| crystal | space group | theory | result |
|---|---|---|---|
| Hf4MoPd | P4/mmm | DFT-r2SCAN | width of hyperbolic range 0.00 eV; mean interband ε2 from 800 to 2500 nm 42 |
| Ag2CaZn3 | P6/mmm | DFT-r2SCAN | unscreened plasma energy of free electrons 6.73 eV; least unscreened plasma energy over polarisations 6.26 eV; lowest plasmon 9.56 eV; plasmonic quality −ε1/ε2 at 633 nm 1.6; sunlight absorbed by an opaque piece 22 %; daylight through a 10 nm film 40 % |
| LaPdPtIn2 | P4/nmm | DFT-r2SCAN | colour CIELAB (L*) 78; colour CIELAB (a*) 0.00; colour CIELAB (b*) 14; colour CIELAB (C*) 14 |
| GeNi2Se3 | P-3m1 | r²SCAN+rVV10 | magnetic moment 0.00 μB per atom |
| Sb2Sn2Te5 | P-3m1 | r²SCAN+rVV10 | hole mass (in the ab plane) 0.088 m_e; hole mass (along c) 0.28 m_e |
| C18H12CrF6 | P-1 | r²SCAN+rVV10 | calculated least direct gap 1.34 eV |
| C2O5F2 | P41212 | r²SCAN+rVV10 | calculated band gap 5.35 eV |
| La5Cu3 | P4/mmm | DFT-r2SCAN | mean Bader basin volume (La) 28.9 Å³; mean Bader basin volume (Cu) 25.9 Å³ |
| Ce2MoN6W | P2_1/c | DFT-r2SCAN | mean interband ε2 from 800 to 2500 nm 20 |
| SrLa3Pt8 | R3m | DFT-r2SCAN | absorption of a small sphere in water (400 to 700 nm) 14 μm²/μm³; absorption of a small sphere in water (700 to 1350 nm) 4.4 μm²/μm³ |
| ytterbium telluride | Fm-3m | r²SCAN+rVV10 | absorption of a small sphere in water (400 to 700 nm) 6.1 μm²/μm³; absorption of a small sphere in water (700 to 1350 nm) 7.8 μm²/μm³ |
| Sr2ThS4 | Pbam | r²SCAN+rVV10 | energy above hull 37 meV/atom; cohesive energy 5.62 eV/atom; density 4.62 g/cm³; formation energy with spin-orbit coupling -2.396 eV/atom |
| Hf3Ti2As3 | P63/mcm | DFT-r2SCAN | formation energy -0.95 eV per atom |
| CaLa2Y6 | P-1 | DFT-r2SCAN | plasma frequency 1.08 eV; rms Fermi velocity 1.27 ×10⁵ m/s; resistivity times mean free path 59.2 ×10⁻¹⁶ Ω m²; lowest plasma frequency 0.96 eV; highest plasma frequency 1.20 eV; resistivity times mean free path along best axis 48.4 ×10⁻¹⁶ Ω m² |
| Cu2SnTe4 | I-42m | r²SCAN+rVV10 | mean interband ε2 from 800 to 2500 nm 17 |
| AuNSc3 | C2/c | DFT-r2SCAN | reflectance (450 nm) 38 %; reflectance (550 nm) 39 %; reflectance (633 nm) 38 %; reflectance (650 nm) 38 % |